Calculated properties

| Crystal | Symmetry | Case | Method | Remark | Result |
|---|---|---|---|---|---|
| GaAlNAs | Pmn2_1 | (100) face, 13.9 Å slab | r2SCAN | - | ionization energy 5.03 eV |
| RuFeTe4 | P2/m | neutral ruthenium vacancy (VRu), 24 atoms per supercell | WC | doubtful: the moment doesn't fit the electron count, so bands are partly filled on this k-mesh | calculated gap between filled and empty levels 0.000 eV |